Au12Ag3Cu in P4/mmm, neutral interstitial silver, 32-atom host supercell by BEEF-vdW → density of states within about 0.4 eV of the Fermi level 0.267 states/eV per atom
ZrNb3C3 in R3m, neutral missing niobium atom (site 2 of 3), 28-atom host supercell by HSE06 → density of states within about 0.4 eV of the Fermi level 0.393 states/eV per atom
HfZrGe2 in R-3m, neutral Zr vacancy, 28-atom cell by rev-vdW-DF2 → density of states within about 0.4 eV of the Fermi level 0.365 states/eV per atom
Ta2Si in I4/mcm, copper incorporated on the silicon sublattice, 1/8 substitution by r²SCAN-L → density of states within about 0.4 eV of the Fermi level 0.568 states/eV per atom
ordered ZrRhIn0.75Ga0.25 in Imm2 by HSE06 → density of states within about 0.4 eV of the Fermi level 0.562 states/eV per atom
LaZnAl in C2/m, neutral missing aluminum atom, 24-atom host supercell by TM → density of states within about 0.4 eV of the Fermi level 0.673 states/eV per atom
Ti3Ir2Ge3 in P-62m, neutral titanium antisite on the iridium site, 24-atom host supercell by HSE06 (remark: doubtful: the average over energy may be far from the value at the Fermi level itself, and can even change the other way) → density of states within about 0.4 eV of the Fermi level 0.426 states/eV per atom
NbWC2 in Imm2 by PBEsol → density of states within about 0.4 eV of the Fermi level 0.512 states/eV per atom, energy of mixing from WC and NbC in the P-6m2 structure 8.387 meV/atom